rev-vdW-DF2 run on Ru(CH2CHCCH2)/Ru(10-15) finished: nearest-neighbor distance from adsorbate Ru to surface Ru = 2.49 Å, shortest C-Ru distance (adsorbate C, surface Ru) = 2.06 Å, longest C-C bond length in the adsorbate = 1.46 Å, maximum Ru-C bond length within the adsorbate = 2.52 Å